Computed values

When the gas-phase reaction Zr(GeH3)Cl3 → ZrCl3 + GeH3 is calculated with PBE0-D3(BJ) (remark: not checked against measurements), the BDE at 298 K is 223.9 kJ/mol and the reaction entropy change at 298 K, 1 bar is 155 J/(mol K).
We ran CCSD(T)//PBE0-D3(BJ) on the gas-phase reaction Se(tBu)2 → Se(tBu) + tBu and found that its BDE at 298 K is 242.9 kJ/mol.
We ran PBE0-D3(BJ) on the gas-phase reaction GaCl(OiPr)2 → GaCl(OiPr) + OiPr (remark: not checked against measurements) and found that its BDE at 298 K is 348.3 kJ/mol and its reaction entropy change at 298 K, 1 bar is 191 J/(mol K).
We ran PBE0-D3(BJ) on the gas-phase reaction MnCp(CO)2(PMe3) → MnCp(CO)2 + PMe3 (remark: this method missed its lab check; a ground state's spin is unsure) and found that its BDE at 298 K is 198.0 kJ/mol and its reaction entropy change at 298 K, 1 bar is 207 J/(mol K).
We ran ωB97M-V//PBE0-D3(BJ) on the gas-phase reaction MgCp(NHMe) → MgCp + NHMe (remark: not checked against measurements) and found that its BDE at 298 K is 315.1 kJ/mol, its reaction Gibbs energy, Δ_rG, at T = 298 K and p = 1 bar is 272 kJ/mol, its reaction Gibbs energy, Δ_rG, at T = 500 K and p = 1 bar is 241 kJ/mol and its reaction Gibbs energy, Δ_rG, at T = 700 K and p = 1 bar is 210 kJ/mol.
We ran ωB97M-V//PBE0-D3(BJ) on the gas-phase reaction Pb(OEt)2 → Pb(OEt) + OEt (remark: not checked against measurements) and found that its BDE at 298 K is 266.0 kJ/mol, its reaction Gibbs energy, Δ_rG, at T = 298 K and p = 1 bar is 210 kJ/mol, its reaction Gibbs energy, Δ_rG, at T = 500 K and p = 1 bar is 170 kJ/mol and its reaction Gibbs energy, Δ_rG, at T = 700 K and p = 1 bar is 130 kJ/mol.
We ran r2SCAN-D4//PBE0-D3(BJ) on the gas-phase reaction AlMe3(OH2) → AlMe3 + H2O (remark: this method missed its lab check) and found that its BDE at 298 K is 68.5 kJ/mol.
When the gas-phase reaction WCl(OH)5 → WCl(OH)4 + OH is calculated with r2SCAN-D4//PBE0-D3(BJ) (remark: not checked against measurements), the BDE at 298 K is 330.1 kJ/mol.
We ran PBE0-D3(BJ) on the gas-phase reaction Sb(CF3)Cl2 → SbCl2 + CF3 and found that its BDE at 298 K is 206.2 kJ/mol and its reaction entropy change at 298 K, 1 bar is 175 J/(mol K).
When the gas-phase reaction Fe(C5Me5)2 → Fe(C5Me5) + C5Me5 is calculated with ωB97M-V//PBE0-D3(BJ) (remark: not checked against measurements; the functionals disagree widely), the BDE at 298 K is 444.0 kJ/mol, the reaction Gibbs energy, Δ_rG, at T = 298 K and p = 1 bar is 356 kJ/mol, the reaction Gibbs energy, Δ_rG, at T = 500 K and p = 1 bar is 299 kJ/mol and the reaction Gibbs energy, Δ_rG, at T = 700 K and p = 1 bar is 244 kJ/mol.
We ran CCSD(T)//PBE0-D3(BJ) on the gas-phase reaction CI3 → CI2 + I and found that its BDE at 298 K is 179.0 kJ/mol.
When the gas-phase reaction PtCl2(cod) → PtCl2 + cod (cod: 1,5-cyclooctadiene) is calculated with CCSD(T)//PBE0-D3(BJ) (remark: not checked against measurements; spin-orbit coupling is treated only roughly; the program warned about an electronic state), the BDE at 298 K is 326.7 kJ/mol.
When the gas-phase reaction MgCl(NH2) → MgCl + NH2 is calculated with ωB97M-V//PBE0-D3(BJ) (remark: not checked against measurements), the BDE at 298 K is 354.2 kJ/mol, the reaction Gibbs energy, Δ_rG, at T = 298 K and p = 1 bar is 313 kJ/mol, the reaction Gibbs energy, Δ_rG, at T = 500 K and p = 1 bar is 284 kJ/mol and the reaction Gibbs energy, Δ_rG, at T = 700 K and p = 1 bar is 257 kJ/mol.
We ran ωB97M-V//PBE0-D3(BJ) on the gas-phase reaction WO(NEt2)4 → WO(NEt2)3 + NEt2 (remark: not checked against measurements) and found that its BDE at 298 K is 228.3 kJ/mol, its reaction Gibbs energy, Δ_rG, at T = 298 K and p = 1 bar is 149 kJ/mol, its reaction Gibbs energy, Δ_rG, at T = 500 K and p = 1 bar is 97 kJ/mol and its reaction Gibbs energy, Δ_rG, at T = 700 K and p = 1 bar is 47 kJ/mol.
When the gas-phase reaction LaCp3(thf) → LaCp3 + THF (thf: tetrahydrofuran) is calculated with ωB97M-V//PBE0-D3(BJ) (remark: not checked against measurements), the BDE at 298 K is 81.2 kJ/mol, the reaction Gibbs energy, Δ_rG, at T = 298 K and p = 1 bar is 31 kJ/mol, the reaction Gibbs energy, Δ_rG, at T = 500 K and p = 1 bar is -4 kJ/mol and the reaction Gibbs energy, Δ_rG, at T = 700 K and p = 1 bar is -39 kJ/mol.
We ran CCSD(T)//PBE0-D3(BJ) on the gas-phase reaction GeMe3(hfac) → GeMe3 + hfac (hfac: hexafluoroacetylacetonato) (remark: not checked against measurements) and found that its BDE at 298 K is 373.3 kJ/mol.
When the gas-phase reaction PCl2(OSiMe3) → PCl2 + OSiMe3 is calculated with r2SCAN-D4//PBE0-D3(BJ) (remark: not checked against measurements), the BDE at 298 K is 402.2 kJ/mol.
We ran PBE0-D3(BJ) on the gas-phase reaction Ni(CO)3(NCMe) → Ni(CO)2(NCMe) + CO (NCMe: acetonitrile) (remark: this method missed its lab check) and found that its BDE at 298 K is 103.0 kJ/mol and its reaction entropy change at 298 K, 1 bar is 161 J/(mol K).
We ran r2SCAN-D4//PBE0-D3(BJ) on the gas-phase reaction TiCp2(NEtMe)2 → TiCp2(NEtMe) + NEtMe (remark: not checked against measurements) and found that its BDE at 298 K is 182.3 kJ/mol.
When the gas-phase reaction MgF2 → MgF + F is calculated with r2SCAN-D4//PBE0-D3(BJ) (remark: not checked against measurements), the BDE at 298 K is 566.7 kJ/mol.
When the gas-phase reaction Si(NHiPr)(NMe2)3 → Si(NMe2)3 + NHiPr is calculated with ωB97M(2)//PBE0-D3(BJ) (remark: not checked against measurements), the BDE at 298 K is 449.9 kJ/mol.
When the gas-phase reaction Ti(NHMe)4 → Ti(NHMe)3 + NHMe is calculated with ωB97M-V//PBE0-D3(BJ) (remark: not checked against measurements; unsure, as CCSD(T) disagrees), the BDE at 298 K is 326.1 kJ/mol, the reaction Gibbs energy, Δ_rG, at T = 298 K and p = 1 bar is 275 kJ/mol, the reaction Gibbs energy, Δ_rG, at T = 500 K and p = 1 bar is 240 kJ/mol and the reaction Gibbs energy, Δ_rG, at T = 700 K and p = 1 bar is 205 kJ/mol.
We ran CCSD(T)//PBE0-D3(BJ) on the gas-phase reaction InH2(OiPr) → InH2 + OiPr (remark: not checked against measurements) and found that its BDE at 298 K is 343.0 kJ/mol.
We ran ωB97M-V//PBE0-D3(BJ) on the gas-phase reaction MoOBr4 → MoBr4 + O (remark: not checked against measurements; unsure, as CCSD(T) disagrees) and found that its BDE at 298 K is 414.3 kJ/mol, its reaction Gibbs energy, Δ_rG, at T = 298 K and p = 1 bar is 371 kJ/mol, its reaction Gibbs energy, Δ_rG, at T = 500 K and p = 1 bar is 344 kJ/mol and its reaction Gibbs energy, Δ_rG, at T = 700 K and p = 1 bar is 317 kJ/mol.
We ran ωB97M(2)//PBE0-D3(BJ) on the gas-phase reaction WCp(CO)2(NO) → W(CO)2(NO) + Cp (remark: not checked against measurements) and found that its BDE at 298 K is 597.2 kJ/mol.
We ran ωB97M-V//PBE0-D3(BJ) on the gas-phase reaction Rh(Me-amd)(CO)2 → Rh(Me-amd)(CO) + CO (Me-amd: N,N'-dimethylacetamidinato) (remark: not checked against measurements) and found that its BDE at 298 K is 198.1 kJ/mol, its reaction Gibbs energy, Δ_rG, at T = 298 K and p = 1 bar is 151 kJ/mol, its reaction Gibbs energy, Δ_rG, at T = 500 K and p = 1 bar is 119 kJ/mol and its reaction Gibbs energy, Δ_rG, at T = 700 K and p = 1 bar is 87 kJ/mol.
When the gas-phase reaction RhCp(CO)(OH2) → RhCp(CO) + H2O is calculated with CCSD(T)//PBE0-D3(BJ) (remark: not checked against measurements; a ground state's spin is unsure), the BDE at 298 K is 75.5 kJ/mol.
We ran CCSD(T)//PBE0-D3(BJ) on the gas-phase reaction Fe(allyl)2 → Fe(allyl) + allyl (remark: not checked against measurements; a ground state's spin is unsure; a large T1 diagnostic; the program warned about an electronic state) and found that its BDE at 298 K is 364.4 kJ/mol.
We ran ωB97M(2)//PBE0-D3(BJ) on the gas-phase reaction InF3 → InF2 + F (remark: not checked against measurements) and found that its BDE at 298 K is 424.4 kJ/mol.
We ran ωB97M-V//PBE0-D3(BJ) on the gas-phase reaction SiCl2(OH)2 → SiCl(OH)2 + Cl and found that its BDE at 298 K is 487.4 kJ/mol, its reaction Gibbs energy, Δ_rG, at T = 298 K and p = 1 bar is 444 kJ/mol, its reaction Gibbs energy, Δ_rG, at T = 500 K and p = 1 bar is 414 kJ/mol and its reaction Gibbs energy, Δ_rG, at T = 700 K and p = 1 bar is 385 kJ/mol.
When the gas-phase reaction Ir(C5Me5)(chd) → Ir(chd) + C5Me5 (chd: 1,3-cyclohexadiene) is calculated with ωB97M-V//PBE0-D3(BJ) (remark: not checked against measurements), the BDE at 298 K is 532.6 kJ/mol, the reaction Gibbs energy, Δ_rG, at T = 298 K and p = 1 bar is 461 kJ/mol, the reaction Gibbs energy, Δ_rG, at T = 500 K and p = 1 bar is 412 kJ/mol and the reaction Gibbs energy, Δ_rG, at T = 700 K and p = 1 bar is 364 kJ/mol.
When the gas-phase reaction CoI(CO)4 → CoI(CO)3 + CO is calculated with CCSD(T)//PBE0-D3(BJ) (remark: a ground state's spin is unsure; a large T1 diagnostic), the BDE at 298 K is 77.7 kJ/mol.